| compound | symmetry | system | measured | theory | remark | result |
|---|---|---|---|---|---|---|
| PdNi3GeSi | P2_1/m, no. 11 | - | - | MACE-MPA-0 (machine-learned potential) | - | lowest zone-center optical phonon frequency (negative if imaginary) 80.33 cm^-1 |
| SnSi2 | P-3m1, no. 164 | point defect B(Si) (next to 1 Si and 3 Sn), 1 of 16 replaced | - | DFT-LDA | doubtful | ΔE_sub 0.68 eV |
| wurtzite ZnO | P63mc | (10-10) surface, 11.4 Å film | - | PET-OMAD-S (machine-learned potential) | - | surface energy 0.99 J/m^2 |
| ordered Ga0.2Al0.8As0.6Sb0.4(11-20) | R3m, no. 160 | film 6.3 angstroms in thickness | - | DFT (PBE) | - | surface energy 0.60 J/m^2 |
| ordered Ge0.9Si0.1 | R3m, no. 160 | point defect In(Ge) (site 4 of 9), 1 of 36 replaced | - | PBE+D3 | doubtful: it includes the strain energy of another functional's geometry | ΔE_sub 0.71 eV |
| tetragonal WSi2 | I4/mmm, no. 139 | point defect Nb(W), +2% (001) epitaxial strain, dopant fraction 1/9 | - | PET-MAD-S 1.6 (machine-learned potential) | - | ΔE_sub -0.55 eV |
| NiCuO4 | Imma | (110) surface, 6.0 Å film | - | r2SCAN meta-GGA | - | workfunction 6.67 eV |
| C49 HfSi2 | Cmcm, no. 63 | - | - | optB86b-vdW | - | DOS within ~0.4 eV of E_F 0.276 states/eV per atom |
| BaMg4Si3 | P4/mmm, no. 123 | point defect V(Ba)^{0}, 32 atoms per supercell, pure elements as reference | - | SevenNet-l3i5 (machine-learned potential) | - | defect formation enthalpy ΔH_f 2.28 eV |
| Ge3N4 | I-43d, no. 220 | point defect Ge(i)^{0}, in the germanium-rich limit, using a cell of 28 atoms | - | PBEsol+D3 | doubtful: it includes the strain energy of another functional's geometry | defect formation enthalpy ΔH_f 7.21 eV |
| NiCu2(100) | C2/m, no. 12 | film 3.8 angstroms in thickness | - | EAM (force field) | - | surface energy 2.48 J/m^2 |
| PdAg3 | P-6m2 | (11-20) surface, 7.0 Å film | - | MACE-MPA-0 (machine-learned potential) | - | surface energy 0.99 J/m^2 |
| HfWO5 | Pm, no. 6 | - | - | DFT-LDA | - | DOS within ~0.4 eV of E_F 0.069 states/eV per atom |
| LaYSc2O6 | Cm | - | - | MACE-MPA-0 (machine-learned potential) | - | lowest zone-center optical phonon frequency (negative if imaginary) 71.17 cm^-1 |
| SnHf2SiO8 | P-1 | - | - | RPBE | doubtful: it includes the strain energy of another functional's geometry | formation energy -2.46 eV atom⁻¹ |
| Ta2NbC3 | Immm | (010) surface, 6.7 Å film | - | DFT-LDA | - | workfunction 3.96 eV |
| PdNiB | Pmn21 | (100) surface, 7.7 Å film | - | DFT (PBE) | - | surface energy 2.04 J/m^2 |
| lautite (CuAsS) | - | (001) facet, film 8.0 angstroms in thickness | - | r2SCAN meta-GGA | - | average nearest-neighbour interatomic distance 2.200 Å; z_max − z_min of the slab's atomic positions 6.936 Å; separation of the closest pair of atoms 2.124 Å |
| C49 TiSi2(001) | - | film 8.8 angstroms in thickness | TiSi2 (Fddd): work function = 3.95 eV | DFT-LDA | - | workfunction 4.71 eV |
| Ga2InP2As | Cm, no. 8 | point defect V(Ga)^{0}, 30 atoms per supercell, pure elements as reference | - | DFT (PBEsol) | - | defect formation enthalpy ΔH_f 3.82 eV |
| rock-salt LuBi | Fm-3m | (001) surface, 12.3 Å film | - | DFT (PBEsol) | - | surface energy 0.58 J/m^2 |
| ordered Sn0.5Ge0.25Si0.25 | R3m, no. 160 | point defect V(Ge)^{0}, 28-atom host supercell | - | PBE+D3(BJ) | doubtful | net μ_spin per cell 0.500 Bohr magnetons; largest single-site spin moment (m_max) 0.238 Bohr magnetons |
| NaBiTe2 | R-3m | (11-20) surface, 4.5 Å film | - | HSE06@PBE | - | computed band gap 2.17 eV |
| ordered AlP0.25Sb0.25As0.5 | Pm, no. 6 | - | - | DFT (PBEsol) | - | V/N 23.7 Å³ per atom |